Calculated properties

| Compound | Space group | Case | Theory | Remark | Result |
|---|---|---|---|---|---|
| reaction of IrF₆ with HCl to form IrClF₅ and HF in the gas phase | - | - | transition-state theory with Eckart tunneling on PBE0-D3(BJ)//ωB97X-D3(BJ) | the same calculation in ωB97M-V missed its lab check on rates; one step's saddle wasn't found in DFT; strong spin-orbit coupling is left out | log10 k_HPL at 100 °C (k in cm³/molecule/s) -29.7; log10 k_HPL at 200 °C (k in cm³/molecule/s) -25.7; log10 k_HPL at 300 °C (k in cm³/molecule/s) -23.1; log10 k_HPL at 400 °C (k in cm³/molecule/s) -21.3 |
| isolated neutral Mg–Mg atom pair | - | lowest-energy electronic solution found, vs. two non-interacting atoms | scalar-relativistic Hartree-Fock | not checked against measurements | two-body interaction energy at 0.35 Å separation 975.2 eV; two-body interaction energy at 0.4 Å separation 700.3 eV; two-body interaction energy at 0.45 Å separation 523.1 eV; two-body interaction energy at 0.5 Å separation 406.3 eV; two-body interaction energy at 0.6 Å separation 270.6 eV; two-body interaction energy at 0.7 Å separation 164.3 eV |
| bare GaAs(001)-c(4×4) (β structure) | - | neutral Zn atom on Ga's site, 1.28 nm² simulation cell | rev-vdW-DF2//r2SCAN+rVV10 | r2SCAN+rVV10 missed its lab check; may include the trapping of the dopant's carrier | segregation energy from the ninth atomic layer to the third atomic layer (negative if favourable) 0.00 eV; segregation energy from the ninth atomic layer to the fifth atomic layer (negative if favourable) 0.08 eV; segregation energy from the ninth atomic layer to the seventh atomic layer (negative if favourable) 0.01 eV |
| surface reaction SiF_ads + H_ads → HF_ads + Si_ads on Mo(111) | - | - | r2SCAN+rVV10//rev-vdW-DF2 | not checked against measurements | reaction energy with each species adsorbed separately 1.07 eV |
| a-SiO₂ with a surface OH coverage of 4.1 per nm² | - | reaction O-H* + Ru(chd)(CO)3 → O-Ru(CO)3(chd·H)* (Ru(chd)(CO)3 = tricarbonyl(1,3-cyclohexadiene)ruthenium), A = 1.45 nm², P = 10 Pa | transition-state theory on rev-vdW-DF2//r2SCAN+rVV10 | this method missed its lab check on sticking probabilities; an approximate top, which may be no true saddle; one patch of a glass that a learned potential made; the product can fall back, so it assumes a further step that takes 1 s; the slab has a lower form | log10(net TOF / s⁻¹) at 150 °C, without competing reactions -10.3; log10(net TOF / s⁻¹) at 250 °C, without competing reactions -11.3; log10(net TOF / s⁻¹) at 350 °C, without competing reactions -11.9; log10(net TOF / s⁻¹) at 450 °C, without competing reactions -12.4 |
| orthorhombic Pca2₁ HfO₂ | - | biaxial strain +1% in the (111) film plane, domain-wall-free switching through Pbcm with oxygen anions penetrating the cation planes | r2SCAN+rVV10 | this method missed its lab check; real films switch at far lower fields | intrinsic Ec from the steepest slope of the path (forward) 18.1 MV/cm; intrinsic coercive field from the maximum slope of the switching path, backward 18.0 MV/cm |
| the aqueous cleavage of the Si-N bond of Si(OH)3-NHSiF3 (a cluster model of silicon nitride) by F⁻ | - | 3 further explicit waters, etchant at 1 mol/L, associative path | LC-ωPBE-D3(BJ)/SMD//B3LYP-D4 | this method missed its lab check | ΔG of the reactant complex vs. separated reactants (25 °C) 12.4 kJ/mol; Gibbs free energy change at 25 °C from the separated reactants to transition state 1 (Si-F bond-forming step) 73.2 kJ/mol; relative Gibbs energy of the intermediate adduct (25 °C, separated reactants taken as zero) 17.8 kJ/mol; Gibbs free energy of TS2 (Si–N bond cleavage) relative to the separated reactants at 25 °C 81.0 kJ/mol; ΔG(separated reactants → product complex) at 25 °C 13.9 kJ/mol |
| sixfold-coordinated site on GaF₃(011̄2) | - | reaction Ga(CH3)* + F* + Al(CH3)3(g) → Ga(CH3)2* + AlF(CH3)2(g) at a top Ga atom (originally bonded to 6 F), in-plane supercell area: 2.01 nm2 | rev-vdW-DF2//r2SCAN+rVV10 | not checked against measurements; a state may be metastable | reaction energy of the ligand's uptake -0.49 eV |
| Zr₃Cu₂Zn | Fd3̄m, cubic | structure optimized with r2SCAN | PBEsol + Boltzmann transport with a constant mean free path | not checked against measurements | orbital contribution to the transverse MR ratio (3-axis avg., B·λ = 100 T·nm) 5.7 %; orbital contribution to the transverse MR ratio (3-axis avg., B·λ = 1000 T·nm) 94 %; relative resistivity change from orbital motion in a longitudinal magnetic field, averaged over three axes at Bℓ = 100 T nm 2.5 %; relative resistivity change from orbital motion in a longitudinal magnetic field, averaged over three axes at Bℓ = 1000 T nm 26 % |
| solid Ru(C6H5O)(C5H5) (C6H5O has SMILES [O-]C=C1C=CC=C1) | - | molecular crystal, space group P212121, 4 formula units per primitive cell, hypothetical packing copied from the Fe analogue | r2SCAN-D4//rev-vdW-DF2 | the same calculation in rev-vdW-DF2 missed its lab check on differences between like compounds; melting and decomposition are ignored; this method overstates metal-organics' vapor pressures, on average over tenfold | log10 vapour pressure (Pa) at 25 °C 0.3; log10 vapour pressure (Pa) at 50 °C 1.5; log10 vapour pressure (Pa) at 100 °C 3.4; log10 vapour pressure (Pa) at 150 °C 4.9; sublimation temperature at 1 Torr vapor pressure 338 K |
| ZnO | P6₃mc, hexagonal | glide on (0001) with slip vector 1/3[11̄00], glide set, 2% biaxial tensile strain in the slip plane | DFT-r2SCAN | - | modulus of the Burgers vector for this slip 1.905 Å |
| wurtzite CdS | P6₃mc, hexagonal | Sn_S center, under the most favourable growth conditions for the dopant, Δμ_Sn = 0 eV and Δμ_S = -1.57 eV relative to the elemental phases | r2SCAN+rVV10 with HSE06 band edges | an unsure finite-size correction; not checked against measurements | ΔEf(q = +3) with the Fermi energy at the VBM -0.56 eV |
| hydrogenated amorphous silicon nitride (SiN:H) with 20% H (modelled as Si44N62H26) | - | one Xe atom, at one cell's bottleneck, in a ring of 7 Si and 7 N atoms, centred 1.38 Å from the nearest atom of the undisturbed glass, closest contact Xe to H 2.28 Å | PBE0-D3(BJ) on r2SCAN+rVV10 geometries | not checked against measurements; the glass is a bond-switching model; bonds of the glass change; counted from a lower form of the glass | activation energy for diffusion, from the most stable site to the top of the easiest path through the glass 5.26 eV |
| reaction Ru(C2H5)Cp(CO)2* → Ru(cyclo[CCHCHCHCH])(C2H5)(CO)2* + H* on Ru(0001) precovered with 1.9 (Cp) per nm² | - | periodic surface cell of 1.59 square nanometres | harmonic transition-state theory on RPBE//rev-vdW-DF2 | may be too fast, as any rise to the separated fragments isn't counted; the reactant is unbound in this method, so this means little | lg(k_fwd/s⁻¹) at 200 °C 7.8; lg(k_fwd/s⁻¹) at 300 °C 8.6; lg(k_fwd/s⁻¹) at 400 °C 9.2 |
| InGaZnO₄ with an amorphous structure | - | Zn atom (bonded to 4 O at 1.93 to 2.09 Å), pristine structure from quench run 7 | DFT-r2SCAN | such values missed their lab check; a learned potential made the glass | zinc-67 quadrupolar coupling C_Q 17.4 MHz; EFG asymmetry parameter η 0.75 |
| bare (110) face of NiAl | - | O atom (bonded to H and C, and to Al of the surface) of intact adsorbed EtOH, surface coverage 1.08 nm⁻² | r2SCAN+rVV10 | - | O-H bond distance 0.97 Å; O-C bond distance 1.46 Å; distance from adsorbate O to the bonded surface Al atom 1.98 Å; vertical offset Δz from the highest non-H atom of the pre-adsorption surface 2.1 Å |